Crystal; Space group; Functional; Energy relative to the composition-weighted average of SiC and SiGe in their P63mc forms [meV atom⁻¹]
Si3GeC2; Cmc2_1; RPA@r²SCAN; 245.5